First-principles data

wurtzite GaN alloyed with In at 8.33% of the cation sites, (0001) film under +3% biaxial strain, one quasirandom Ga44In4N48 supercell, lowest of the unconstrained polarization-reversal paths found, 48 f.u. reversed by r2SCAN+rVV10 (remark: not checked against measurements) => energy barrier for polarization reversal 102.6 meV per formula unit